First-principles data

| formula | symmetry | case | method | remark | ε(0) | experimental value |
|---|---|---|---|---|---|---|
| TiGeO4 | I-4m2 | -1.2% biaxial strain in the (110) plane | SG4 | - | 17 | - |
| TiMgTeO<sub>6</sub> | P312, No. 149 | - | DFT (r2SCAN) | - | 16 | - |
| Na<sub>2</sub>H<sub>6</sub>GeO<sub>6</sub> | R-3, No. 148 | - | DFT (PBEsol) | - | 8 | - |
| ZnCu<sub>2</sub>I<sub>2</sub>Cl<sub>2</sub> | Cmm2, No. 35 | - | DFT-LDA | - | 7 | - |
| Ta<sub>2</sub>Li<sub>2</sub>SeS<sub>3</sub> | P3m1, No. 156 | -0.75% [1-100] uniaxial strain | DFT (r2SCAN) | - | 14 | - |
| Zn<sub>4</sub>SiGeO<sub>8</sub> | F-43m, No. 216 | - | DFT (PBEsol) | - | 13 | - |
| K<sub>3</sub>SeO<sub>4</sub>H | P-43m, No. 215 | - | r2SCAN+D4 | - | 5 | - |
| Cd<sub>2</sub>CaCs<sub>2</sub>Se<sub>4</sub> | C2/m, No. 12 | (010)-plane biaxial strain: -1% | DFT (r2SCAN) | - | 10 | - |
| NbTa<sub>5</sub>Zr<sub>2</sub>O<sub>12</sub> | P1, No. 1 | - | DFT (r2SCAN) | - | 13 | - |
| HfSnO4 | C2/c | - | DFT (r2SCAN) | - | 21 | - |
| AgZnPO4 | I-4 | -1.6% biaxial strain in the (001) plane | r2SCAN+D3(BJ) | - | 7 | - |
| ZnCd<sub>3</sub>S<sub>3</sub>Se | R3m, No. 160 | - | DFT (PBEsol) | doubtful | 10 | - |
| ordered Na<sub>0.5</sub>Li<sub>0.5</sub>O | P-6m2, No. 187 | - | DFT (PBEsol) | doubtful: two programs disagree under PBEsol | 27 | - |
| AgCu2PS4 | Pmn21 | +0.8% biaxial strain in the (001) plane | DFT (PBEsol) | doubtful | 11 | - |
| Ca<sub>3</sub>SiO<sub>5</sub> | P-43m, No. 215 | lattice parameters set to Ca<sub>3</sub>GeO<sub>5</sub> values | DFT-LDA | - | 13 | - |
| CaMg3Se4 | Cm | at 3 GPa | DFT (PBEsol) | - | 10 | - |
| cubic ZrBaO<sub>3</sub> | - | [110], [001] shear strain component = +3% | DFT (PBEsol) | - | 78 | unstrained ZrBaO3 (Pm-3m): static permittivity 43 (ceramic, at 1 MHz) |
| MoN2 | P-6m2 | - | DFT (r2SCAN) | doubtful | 15 | - |
| ZnSe | P3m1, No. 156 | +3% biaxial strain parallel to (0001), zero out-of-plane strain | DFT (PBEsol) | doubtful | 11 | unstrained ZnSe (cubic): static permittivity 9.12 (same clamped and unclamped) |
| Al2Se5 | I4/m | - | r2SCAN+D3(BJ)-ATM | - | 22 | - |
| ordered Al<sub>0.75</sub>Ga<sub>0.25</sub>O | P1, No. 1 | +1.2% [001] uniaxial strain | DFT (r2SCAN) | - | 7 | - |
| BaC<sub>2</sub> | C2/m, No. 12 | - | DFT (r2SCAN) | - | 10 | - |
| In2Al3As3P2 | Imm2 | at 2 GPa | DFT (r2SCAN) | - | 11 | - |
| SrBa<sub>2</sub>O<sub>3</sub> | Cmcm, No. 63 | pressure: 1.5 GPa | DFT (r2SCAN) | - | 18 | - |